Computed values

* ZnSe3O9 in Cc: DFT (r2SCAN) mean atoms-in-molecules (AIM) charge on Zn 1.50 e, mean atoms-in-molecules (AIM) charge on Se 2.62 e, mean atoms-in-molecules (AIM) charge on O -1.04 e
* WP2O7 in Pa-3: r2SCAN+U mean atoms-in-molecules (AIM) charge on W 2.74 e, mean atoms-in-molecules (AIM) charge on P 3.95 e, mean atoms-in-molecules (AIM) charge on O -1.52 e
* Sr₂CaZnN in P4/mmm, no. 123: r2SCAN+rVV10 mean atoms-in-molecules (AIM) charge on Sr 1.28 e, mean atoms-in-molecules (AIM) charge on Ca 1.32 e, mean atoms-in-molecules (AIM) charge on Zn -1.82 e, mean atoms-in-molecules (AIM) charge on N -2.06 e
* Hf₂Co₂Ir in P4/mbm, no. 127: DFT (r2SCAN) mean atoms-in-molecules (AIM) charge on Hf 1.63 e, mean atoms-in-molecules (AIM) charge on Co -0.88 e, mean atoms-in-molecules (AIM) charge on Ir -1.48 e
* Sn₄SiS₆ in Cc, no. 9: r2SCAN+rVV10 mean atoms-in-molecules (AIM) charge on Sn 1.05 e, mean atoms-in-molecules (AIM) charge on Si 2.68 e, mean atoms-in-molecules (AIM) charge on S -1.15 e
* SrScPO in Pmc21: DFT (r2SCAN) mean atoms-in-molecules (AIM) charge on Sr 1.52 e, mean atoms-in-molecules (AIM) charge on Sc 1.83 e, mean atoms-in-molecules (AIM) charge on P -1.91 e, mean atoms-in-molecules (AIM) charge on O -1.44 e
* Ho₅Ni₂Sb in I4/mcm, no. 140: DFT (r2SCAN) mean atoms-in-molecules (AIM) charge on Ho 1.17 e, mean atoms-in-molecules (AIM) charge on Ni -1.91 e, mean atoms-in-molecules (AIM) charge on Sb -2.05 e
* Cu₂AsO₄ in P-1, no. 2: r2SCAN+U mean atoms-in-molecules (AIM) charge on Cu 0.98 e, mean atoms-in-molecules (AIM) charge on As 2.82 e, mean atoms-in-molecules (AIM) charge on O -1.20 e